When RbKPdBr4 (Pmmm) is calculated with MVS, the electron effective mass is 1.02 m₀.
When Ge4 Pd3 Pt1 Ti4 (P$\bar{4}$3m, no. 215) is calculated with BEEF-vdW, the electron effective mass is 1.06 m₀.
When Se3 W1 (Pbcm, no. 57) is calculated with HSE06 hybrid DFT, the electron effective mass is 0.30 m₀.
When Al3 As1 P1 Sb1 (C222$_1$, no. 20) is calculated with r2SCAN meta-GGA (remark: doubtful), the electron effective mass is 0.31 m₀.
When Ag1 F6 Sb1 (R$\bar{3}$, no. 148) is calculated with DFT (PBEsol), the electron effective mass is 0.66 m₀.
We ran r2SCAN meta-GGA on MgPb5ZnTe7 (R3m) and found that its electron effective mass is 0.61 m₀.
When FrCsPb2F6 (Fm-3m) is calculated with MS-PBEl, the electron effective mass is 0.44 m₀.
When Al2 In1 N5 Sc2 (R$\bar{3}$m, no. 166) is calculated with TASK, the electron effective mass is 0.49 m₀.
We ran vdW-DF on F5 In1 Sn1 (Immm, no. 71) and found that its electron effective mass is 0.62 m₀.
When In5 P4 Sb1 (I$\bar{4}$, no. 82) is calculated with r2SCAN meta-GGA, the electron effective mass is 0.06 m₀.
We ran DFT (PBEsol) on Al4 P2 Sb3 Sc1 (P1, no. 1) (remark: doubtful) and found that its electron effective mass is 0.55 m₀.
We ran DFT (PBEsol) on La1 O6 Pt1 Sb1 (P312, no. 149) (remark: doubtful) and found that its electron effective mass is 1.53 m₀.
When Ga2 Mg1 O4 (Cmcm, no. 63) is calculated with r²SCAN+D4, the electron effective mass is 0.29 m₀.
We ran mTASK on Hf1 N2 Zn1 (I$\bar{4}$2d, no. 122) and found that its electron effective mass is 0.62 m₀.
When Ge1 S1 Se1 (Cc, no. 9) is calculated with MS1, the electron effective mass is 0.92 m₀.
When Li1 Rb1 Se2 Zn1 (I$\bar{4}$m2, no. 119) is calculated with PBEsol+D3(BJ), the electron effective mass is 0.18 m₀.
We ran r2SCAN meta-GGA on Cs1 H2 Si1 (C2, no. 5) and found that its electron effective mass is 0.52 m₀.
We ran AM05 on Ag2 I4 Te1 (I4/m, no. 87) and found that its electron effective mass is 0.62 m₀.
We ran DFT (PBEsol) on Ca1 Cl2 I1 In1 (Cmc2$_1$, no. 36) (remark: doubtful) and found that its electron effective mass is 0.59 m₀.
When In4 S1 Sb4 Zn1 (R3m, no. 160) is calculated with HSE06 hybrid DFT (remark: doubtful: the gap is so narrow that the bands may be inverted), the electron effective mass is 0.03 m₀.
When In3Ga2As4P (Cm) is calculated with SCAN+rVV10 (remark: doubtful: the cell isn't fully relaxed), the electron effective mass is 0.02 m₀.
When MgSbSe2I (C2/m) is calculated with LMBJ, the electron effective mass is 0.39 m₀.
When RbNaBr2 (P4/nmm) is calculated with r2SCAN meta-GGA, the electron effective mass is 0.39 m₀.
When Ba1 O3 Pb2 (Imma, no. 74) is calculated with LAK, the electron effective mass is 0.63 m₀.
When Al2 Au2 S1 Se3 (P1, no. 1) is calculated with rMS-RPBEl, the electron effective mass is 0.28 m₀.
When AlRhF6 (R-3) is calculated with HLE17, the electron effective mass is 5.18 m₀.
When Al1 As1 Ca2 O6 (Fm$\bar{3}$m, no. 225) is calculated with AM05, the electron effective mass is 0.34 m₀.
When Zn4Cd2Te5Se (Cm) is calculated with r2SCAN meta-GGA, the electron effective mass is 0.11 m₀.
When LiSr2AuO4 (P4/mmm) is calculated with HSE06 hybrid DFT (remark: doubtful), the electron effective mass is 0.35 m₀.
When K2Al2Po3Te (Fmm2) is calculated with r2SCAN meta-GGA, the electron effective mass is 0.33 m₀.
When Ag3 Cl4 Cu1 (I$\bar{4}$2m, no. 121) is calculated with r2SCAN meta-GGA, the electron effective mass is 0.28 m₀.
When Be1 Cd1 Se2 (I$\bar{4}$2d, no. 122) is calculated with AK13, the electron effective mass is 0.27 m₀.